Simulation summary

Formula  Space group  Case  Method  Seebeck coefficient at 600 K and a carrier concentration of 1e+18 cm⁻³ [μV/K]  Seebeck coefficient at 600 K and a carrier concentration of 1e+19 cm⁻³ [μV/K]  Seebeck coefficient at 600 K and a carrier concentration of 1e+20 cm⁻³ [μV/K]  Seebeck coefficient at 600 K and a carrier concentration of 1e+21 cm⁻³ [μV/K]
Cu2B2SeS3  C2  holes  r2SCAN + SOC  648  451  269  137